Calculated properties

- gas-phase bond cleavage in Si(O)HBr⁻ yielding Si(O)H + Br⁻: ωB97M-V//ωB97X-D3(BJ) (remark: not checked against measurements) fragmentation energy at 0 K 1.80 eV
- dissociation of Au(OH)⁺ into Au⁺ and OH in the gas phase: ωB97M-V//ωB97X-D3(BJ) (remark: not checked against measurements) fragmentation energy at 0 K 1.48 eV
- the gas-phase dissociation SeS⁻ → Se⁻ + S: ωB97M-V//ωB97X-D3(BJ) (remark: not checked against measurements) fragmentation energy at 0 K 3.61 eV
- dissociation of Au(PH$_3$)⁺ into Au⁺ and PH$_3$ in the gas phase: ωB97M-V//ωB97X-D3(BJ) (remark: not checked against measurements; unsure, as CCSD(T) disagrees) fragmentation energy at 0 K 3.21 eV
- the gas-phase dissociation GeHF2Cl⁻ → GeF2Cl + H⁻: ωB97M-V//ωB97X-D3(BJ) (remark: not checked against measurements) fragmentation energy at 0 K 3.72 eV
- gas-phase dissociation CF3C≡CH⁻ → CF2CCH⁻ + F, parent molecule: 3,3,3-trifluoropropyne: ωB97M-V//ωB97X-D3(BJ) (remark: not checked against measurements; the ion is at best metastable) fragmentation energy at 0 K 3.66 eV
- the gas-phase dissociation AlCl(NH2)⁻ → Al(NH2) + Cl⁻: ωB97M-V//ωB97X-D3(BJ) (remark: not checked against measurements) fragmentation energy at 0 K 1.37 eV
- the gas-phase dissociation SnH3Ph⁺ → SnH3⁺ + Ph: ωB97M-V//ωB97X-D3(BJ) (remark: not checked against measurements) fragmentation energy at 0 K 2.03 eV